- NiFeCaGe2 in I-4m2, #119: DFT (r2SCAN) shear modulus 49.1 GPa, Young's modulus 125 GPa, Poisson ratio 0.27, density 5.91 g/cm³, hydrostatic bulk modulus 90.3 GPa, universal anisotropy index 0.10
- KCrSe2O8 in C2/m, #12: DFT (r2SCAN) mean spins with what they induce (Cr) 3 μB
- TlPuBr5 in C2/c: r2SCAN+U electrons per atom (filled shells, Br 4p) 5.2, band centre from the valence band top (filled shells, Br 4p) -1.40 eV
- AlMnCl6 in C2, #5: hybrid DFT (HSE06) calculated band gap 1.42 eV
- CdNd2Ge2 in P4/mbm, #127: DFT (r2SCAN) mean Bader basin volume (Nd) 21.7 Å³, mean Bader basin volume (Cd) 26.8 Å³, mean Bader basin volume (Ge) 25.9 Å³
- La8Ga2Sn in C2/m: DFT (r2SCAN) states at the Fermi level per eV per atom of its element (La 5d) 0.86, states at the Fermi level per eV per atom of its element (La 4f) 0.11, states at the Fermi level per eV per atom of its element (Ga 4s) 0.030, states at the Fermi level per eV per atom of its element (Ga 4p) 0.26, states at the Fermi level per eV per atom of its element (Sn 5s) 0.023, states at the Fermi level per eV per atom of its element (Sn 5p) 0.17
- Zn2Pt2ZrSr in P-3m1, #164: DFT (r2SCAN) reflectance (450 nm) 48 %, reflectance (550 nm) 57 %, reflectance (633 nm) 59 %, reflectance (650 nm) 58 %
- Ag2PdCa3 in Cmmm, #65: DFT (r2SCAN) nearest neighbours (Ca–Pd) 3.07 Å, nearest neighbours (Ca–Ag) 3.11 Å